r2SCAN meta-GGA gives HfZr₂VAl₃ (space group P-6m2, #187) a density of 6.35 g/cm³, a cohesive energy of 5.06 eV/atom and a states at Fermi level of 0.48 per eV per atom.
DFT (PBE) gives β-zinc pyrovanadate (space group C2/m, #12) a density of 3.97 g/cm³, an energy above competing phases of 33 meV/atom and a cohesive energy of 5.19 eV/atom.
HSEsol gives CsAgBr₃ (space group I4/mmm, #139) a magnetic moment of 0.0 μB per atom.
r2SCAN meta-GGA predicts that Mn3Co2Rh4Ge3 (space group P-3m1) has a density of 9.61 g/cm³, an energy above competing phases of 6 meV/atom, a cohesive energy of 4.85 eV/atom and a states at Fermi level of 0.25 per eV per atom.
r2SCAN+U gives Ca2FeZrO6 (space group P21/c) a formation energy of -2.9 eV per atom.
r2SCAN meta-GGA gives CdCr₈Ge₃S₁₆ (space group P-4m2, #115) a formation energy of -0.8 eV per atom.
r2SCAN+rVV10 gives Ca₅B₃CN₅ (space group I4mm, #107) a magnetic moment of 0.0 μB per atom.
r2SCAN meta-GGA predicts that La₂Mn₂O₂S₃ (space group I-4m2, #119) has a formation energy of -2.4 eV per atom.
As measured, ZrI3 (phase not stated) has a formation enthalpy of -397.48 kJ/mol (298 K). r2SCAN+D4 gives zirconium triiodide (ZrI₃) (space group R32, #155) a formation energy of -1.1 eV per atom.
Measurements on Rb2MoCl6 (Fm-3m) find a formation enthalpy of -1479 kJ/mol (single crystal, 298 K). DFT (PBE) gives vacancy-ordered double perovskite Rb₂MoCl₆ a formation energy of -1.5 eV per atom.
r2SCAN+rVV10 predicts that ZrMn₂N (space group P4/nmm, #129) has a bulk modulus of 141 GPa, a shear modulus of 103 GPa and a Young's modulus of 249 GPa.
r2SCAN+U gives FePdF₄ (space group Cmmm, #65) a largest atomic moment of 3.48 μB, a magnetisation of 0.00 T and a lead of parallel spins over the best other order of -42 meV per magnetic atom.